Within r2SCAN+rVV10, a C atom (in C2H5; bonded to 2 H and C, and to 3 Ta of the surface) of reacted EtSH (split into C2H5 (on Ta), S (on Ta) and H (on Ta)) on bare θ-TaN(0001), ending in Ta (at a coverage of 1.12/nm²) (remark: the surface is metastable, as it has a lower form; other products may be lower) is found to have a shortest C-H bond distance of 1.13 angstrom, a largest bond length d(C–H) of 1.16 angstrom, a d(C–C) of 1.53 angstrom, a shortest C–Ta bond length to the surface of 2.33 angstrom, a distance from C to the farthest surface Ta atom bonded to it of 2.42 angstrom and a vertical offset Δz from the highest non-H atom of the pre-adsorption surface of 1.7 angstrom.

Within HSE06 on r2SCAN geometries, InAlP2 (P-4m2) with 6.25% of the P sites occupied by C (1.4×10²¹ cm⁻³) (non-SOC calculation, ordered alloy host at its undoped r2SCAN lattice constants, periodic neutral impurity array) (remark: not checked against measurements) is found to have a rigid-band EV − EF of the undoped host at the same hole density of 0.306 eV and a N(EF) of the undoped host with rigid bands at the same hole concentration of 9e+21 per eV per cm³.

The recoil ejection of Si from the surface of amorphous SiO2 with 4.1 Si-CH3 per nm² (28.22 eV primary knock-on atom Si, 5.60 Å deeper than the outermost atom, 4 Si–O bonds to the slab, directed along the normal toward vacuum, 1.45 nm² cell, 0 K, one simulation) was studied in r2SCAN molecular dynamics (remark: a learned potential made the glass), where its outward normal displacement of Si at t = 3.97 fs equals 0.54 angstrom, its outward normal displacement of Si at t = 8.38 fs equals 1.07 angstrom, its outward normal displacement of Si at t = 12.32 fs equals 1.51 angstrom, its outward normal displacement of Si at t = 17.44 fs equals 2.02 angstrom, its outward normal displacement of Si at t = 23.29 fs equals 2.54 angstrom and its outward normal displacement of Si at t = 30.13 fs equals 3.06 angstrom.

Within PBEsol on r2SCAN+rVV10 geometries, perovskite KTaO3 with 6 K replaced by Na in a supercell of 8 formula units (unstressed P42mc structure, one quasi-random configuration, a ≤ b ≤ c in pseudocubic notation) (remark: not checked against measurements) is found to have an average sodium Born charge along a of 1.10 e, a ⟨Z*bb⟩ of Na of 1.11 e, a site-averaged BEC of Na along c of 1.11 e, an average potassium Born charge along a of 1.14 e, a ⟨Z*bb⟩ of K of 1.11 e and a site-averaged BEC of K along c of 1.11 e.

A surface N atom (bonded to 2 H and Si, and to Al of the adsorbate; donating 2 H bonds to N; 0.1 Å above the adsorbate-free surface's top heavy atom) beside intact adsorbed AlMe3 on β-Si3N4(10-10) (4.5 NH2/nm², 4.5 NH/nm²) (at a coverage of 0.76/nm²) was studied in PBEsol ΔSCF on r2SCAN+rVV10 geometries (remark: its lab check passed, but had no case like this), where its N 1s core ionization energy (relative to the vacuum level of the surface with no adsorbate, calibrated using one experimental peak) equals 402.77 eV and its N 1s chemical shift referenced to the substrate's own N 1s line equals 1.30 eV.

An O atom (bonded to 1 In and 2 Zn; to 2 In and 1 Zn without the defect; 3.78 Å from the defect) at interstitial H (charge +1; as a hydroxyl; nearest metals Zn at 2.4 Å, Zn at 2.4 Å, Zn at 2.5 Å, In at 2.7 Å and Zn at 2.8 Å) in amorphous In-Ga-Zn oxide (In:Ga:Zn = 1:1:2) was studied in HSE06 on r2SCAN geometries (remark: such values missed their lab check; a learned potential made the glass; includes a lasting rearrangement of the glass), where its ¹⁷O C_Q equals 4.56 MHz.

Within transition-state theory on rev-vdW-DF2//r2SCAN+rVV10, the reaction WF6 → WF5* + F* (dissociative adsorption) on bare GaAs(110) surface (periodic surface cell, 1.35 nm²) (remark: r2SCAN+rVV10 missed its lab check on barriers) is found to have a log10 of the rate in s⁻¹ per unoccupied site for gas-phase reactant at 1 Torr crossing the barrier at 100 °C of -5.2, a log10 of the rate in s⁻¹ per unoccupied site for gas-phase reactant at 1 Torr crossing the barrier at 200 °C of -3.9, a log10 of the rate in s⁻¹ per unoccupied site for gas-phase reactant at 1 Torr crossing the barrier at 300 °C of -3.0, a log10 of the rate in s⁻¹ per unoccupied site for gas-phase reactant at 1 Torr crossing the barrier at 400 °C of -2.4, a log10 k_ads→TS (k in s⁻¹) at 100 °C of 3.3 and a log10 k_ads→TS (k in s⁻¹) at 200 °C of 5.3.

Within transition-state theory on rev-vdW-DF2//r2SCAN+rVV10, the reaction WF6 → WF5* + F* (dissociative adsorption) on Pt(111) clean surface (periodic surface cell, 1.07 nm²) (remark: r2SCAN+rVV10 missed its lab check on barriers; a higher saddle may lie on the way; its electronic state is in doubt) is found to have a log10 of the rate in s⁻¹ per unoccupied site for gas-phase reactant at 1 Torr crossing the barrier at 100 °C of -12.2, a log10 of the rate in s⁻¹ per unoccupied site for gas-phase reactant at 1 Torr crossing the barrier at 200 °C of -9.3, a log10 of the rate in s⁻¹ per unoccupied site for gas-phase reactant at 1 Torr crossing the barrier at 300 °C of -7.3, a log10 of the rate in s⁻¹ per unoccupied site for gas-phase reactant at 1 Torr crossing the barrier at 400 °C of -5.9, a log10 k_ads→TS (k in s⁻¹) at 100 °C of -4.2 and a log10 k_ads→TS (k in s⁻¹) at 200 °C of -0.8.

An S atom (bonded to H and C, and to Si of the surface) of intact adsorbed EtSH on bare 2×2 adatom–rest-atom reconstructed (111) face of Si (at a coverage of 0.65/nm²) was studied in PBEsol ΔSCF on r2SCAN+rVV10 geometries (remark: not checked against measurements; the real surface's full reconstruction is left out; at best metastable, as a reacted form is lower; less sure, as electrons probably drifted into a level that the hole pulls down), where its S 2p3/2 binding energy shift vs. S bound to H and C in gaseous EtSH equals 0.14 eV.

Within HSE06 ΔSCF on r2SCAN geometries, the metal atom (of those within 4 Å) whose 1s level changes most at an O vacancy (charge +2) in amorphous InGaO_x (In/Ga = 1/2) (remark: not checked against measurements; a learned potential made the glass; without the cell's charged background, about 0.2 eV higher per unit of positive charge; some sites include a lasting rearrangement of the glass) is found to have a mean Ga 2p core-level binding-energy shift over 21 Ga sites (relative to the Ga mean in the defect-free film) of 0.46 eV, a ΔEB(Ga 2p) relative to the Ga average in the defect-free film (minimum of 21 Ga sites) of -0.42 eV, a Ga 2p core-level shift (CLS) from the mean Ga 2p BE of the defect-free film, maximum across the 21 sites that are Ga of 1.20 eV, a ΔEB(Ga 2p) relative to the Ga average in the defect-free film (mean of the 3 sites coordinated to 3 O) of 1.14 eV, a ΔEB(Ga 2p) relative to the Ga average in the defect-free film (mean of the 16 sites coordinated to 4 O) of 0.35 eV and a mean In 3d core-level binding-energy shift over 16 In sites (relative to the In mean in the defect-free film) of 0.27 eV.

Within optB88-vdW on rev-vdW-DF2 geometries, an ordered monolayer of the thiol C12H26S (R-SH → RS* + H*, R = dodecyl, H* on a surface anion) on bare MgO(100) (4.55 molecules per nm², 2 per cell) (remark: not checked against measurements; protons moved, so the layer isn't quite the equation's product) is found to have a monolayer formation energy per molecule from the uncoated substrate and the vapor (negative values favorable) of -1.93 eV.

Within HSE06, defect complex of an oxygen vacancy and an added hydrogen atom near the a-HfO2/a-SiO2 heterointerface (a-HfO2 side of interface 1, d = 5.5 Å) (remark: one site in one model) is found to have a M_tot (spin) for charge state +1 of 0.00 μB, a shortest bond length of the H atom, to Hf, charge state +1 of 2.004 angstrom and an IAO charge of the H atom, charge state +1 of -0.29 e.